Computed values

AgInSeTe [I2₁2₁2₁] / DFT (LDA) (remark: doubtful: it includes the strain energy of another functional's geometry) / heat of formation: -0.25 eV atom⁻¹